Calculated properties

- hydroxylated (1̄11) facet of m-HfO₂ bearing 2.3 terminal and 2.3 bridging OH groups plus 2.3 adsorbed H₂O per nm², surface Hf atom (bonded to 6 O; 2.3 Å below the adsorbate-free surface's top heavy atom) beside intact adsorbed Hf(NMe2)4, coverage 0.76 per nm²: HSE06 ΔSCF on r²SCAN+rVV10 geometries (remark: its lab check passed, but had no case like this; at best metastable, as a reacted form is lower; a bond of the surface opens; less sure for a transition metal in a compound) Hf 4f7/2 binding energy shift relative to the substrate peak 0.10 eV